Simulation summary

r²SCAN ΔSCF on r²SCAN+rVV10 geometries predicts that a surface Al atom (bonded to 9 Al, and to Si of the adsorbate; 0.2 Å above the adsorbate-free surface's top heavy atom) beside intact adsorbed SiHCl3 on bare Al(111) (coverage 0.91 per nm²) (remark: its lab check passed, but had no case like this; partly dissociated, with a bond stretched by over 18%; at best metastable, as a reacted form is lower) has a binding energy of the Al 2p3/2 photoemission line (zero at the Fermi level, calibrated using one measured line) of 72.58 eV, an Al 2p3/2 CLS relative to the substrate component of -0.07 eV, an Al 2p3/2 initial-state shift vs. the substrate line of -0.07 eV and a final-state term of ΔE_B(Al 2p3/2) relative to the substrate peak of 0.00 eV.

HSE06 ΔSCF on r²SCAN+rVV10 geometries predicts that an Al atom (in C3H7AlO; bonded to O, and to 3 O of the surface) of the adsorbed product of the step O-H* + O-AlMe(OiPr)* → (O)2Al(OiPr)* + CH4 (earlier: AlMe2(OiPr) monomer binds at O-H and loses Me as CH4) on hydroxyl-terminated hexagonal La2O3(0001) with a surface OH density of 10.0 nm⁻² (surface concentration Γ = 0.83 nm⁻²) (remark: its lab check passed, but had no case like this; one of several forms of this termination; the surface is metastable, as it has a lower form; its calibration, in a metal, may not carry over; the product may have lower forms; a little less sure, as it converged slowly) has a BE(Al 2p3/2) relative to E_vac of the surface prior to adsorption (single-line experimental calibration) of 76.54 eV.